First-principles data

According to DFT-PBEsol, ordered CoGe0.25Si0.75 (#4) has a shortest Ge–neighbor distance in the first coordination shell of 2.357 Å and a first-shell Ge bond distance (max.) of 2.793 Å.

According to PET-OMAD-S (machine-learned potential), Sn2InAg5 (#25) has a volume of 19.3 Å3/atom.

According to PET-OMAD-S (machine-learned potential), Nb4C3Hf (#194) (ε_biax = -3% in the (0001) plane) has an elastic strain energy of 28.63 meV/atom and an average in-plane stress (tensile positive) of -11.84 GPa.

According to DFT-PBE, Ta2MoN3 (P-6) has an E_f of -0.81 eV per atom.

In the lab, VP (P63/mmc) shows a formation enthalpy of -255.2 kJ/mol, or -1.322 eV/atom (298 K). According to PBE+D3(BJ)-ATM, NiAs-type vanadium phosphide (#194) has an E_f of -0.92 eV per atom.

At the DFT (LDA) level, ScY2BN4 (#8) shows an E_f of -1.55 eV per atom.

According to DFT-PBEsol, GeAl (#65) has an E_f of 0.15 eV per atom.

At the DFT-r2SCAN level, Ga2Cr3Nb3 (#25) (remark: doubtful) shows a calculated band gap of 0.00 eV.